Calculated properties

| Crystal | Symmetry | Case | Theory | Remark | Result | experiment |
|---|---|---|---|---|---|---|
| MoTaN2 | #143 | neutral V_{Ta} (3-fold site), 36-atom cell | r2SCAN | - | average outward relaxation of the first-neighbor shell around the defect -0.003 Å; largest displacement of a host atom 0.066 Å | - |
| TaMoPt4Si6 | Pm | neutral Si vacancy (site 1 of 6), 24-atom cell, from the pure elements | PET-OMAD-S (machine-learned potential) | - | ΔEf 2.72 eV | - |
| cubic Laves phase Al2Lu | - | neutral V_{Lu}, 24-atom cell, Al-rich | r2SCAN | doubtful | ΔEf 0.61 eV | - |
| Li5Na3Se4 | #215 | - | MACE-MPA-0 (machine-learned potential) | - | bulk elastic modulus 29 GPa | - |
| BaSi | - | (001) film, about 10 Å thick, with Ca for the outermost Ba | PBEsol | - | average nearest-neighbor distance 2.824 Å; out-of-plane distance between the outermost atoms 8.292 Å; nearest-neighbour separation between a substitutional atom and the host film 3.126 Å | - |
| cesium dihydrogen phosphate | #11 | - | PBE | - | average distance d_avg from Cs to the 4 nearest atoms 3.220 Å | - |
| Co2VTiSi2(010) slab | #11 | 7.3 Å film | PBEsol | - | work function Φ 4.62 eV | - |
| Nb2Se3Te | #156 | neutral Te_{Se} (site 1 of 3), under +1% of biaxial strain in the (0001) plane, 24-atom cell | PBE+D3(BJ) | - | average outward relaxation of the first-neighbor shell around the defect 0.116 Å; largest displacement of a host atom 0.126 Å | - |
| B1 indium nitride(001) slab | - | 11.6 Å film | LDA | doubtful: it includes the strain energy of another functional's geometry | surface formation energy 1.11 J m-2 | - |
| Zn6S5Se | #156 | neutral V_{Zn} (site 6 of 6), 36-atom cell, from the pure elements | PBEsol | - | ΔEf 4.04 eV | - |
| rock-salt hafnium nitride | - | - | SevenNet-0 (machine-learned potential) | - | bulk elastic modulus 280 GPa | bulk modulus 260 GPa |
| Al2GaAs2P(010) slab | #8 | 4.0 Å film | AM05 | - | VBM depth below vacuum 5.57 eV | - |
| lithium sulfide | #139 | neutral S_{i}, under -1% of biaxial strain in the (001) plane, 48-atom cell | PBEsol | - | largest displacement of a host atom 1.031 Å | - |
| In2NAs(11-20) slab | #160 | 7.7 Å film | r2SCAN | doubtful: it includes the strain energy of another functional's geometry | surface formation energy 0.37 J m-2 | - |
| PbSn3S4 | #221 | - | PBEsol | doubtful: the cell and its end members may not have kept one structure | PbS–SnS mixing energy (Fm-3m endmembers as reference) 6.366 meV per atom | - |
| NiCoSi2(010) slab | #31 | 10.3 Å film | PBEsol | - | work function Φ 4.99 eV | - |